{"formula": "amorphous SiO2 with 4.1 OH per nm², carrying the product of O-H* + Mo(C6H6)2 → O-Mo(C6H6)(C6H6·H)*", "case": "reaction Mo(C6H6)(C6H6·H)* + H2 → MoH(C6H6)(C6H6·H)* + H* (with that H on an atom that held the fragment, and then MoC12H14 leaves to the gas), 1.45 nm² periodic slab, gas held at 10 Pa", "xc": "transition-state theory on HSE06-D3(BJ)//r2SCAN+rVV10", "remark": "not checked against measurements; a lower path may exist; one patch of a glass that a learned potential made; the precursor's own reaction is doubtful; the slab has a lower form; with estimated vibrations", "Arrhenius activation energy for reaction from the adsorbed state (250 °C) [eV]": 0.66, "log10 of the surface reaction rate constant relative to the adsorbed state, k in s⁻¹, T = 250 °C": 5.4, "log10 of the reverse rate constant in s⁻¹ at 250 °C": 5.6, "log10 of the reactive sticking probability at 250 °C": -8.0}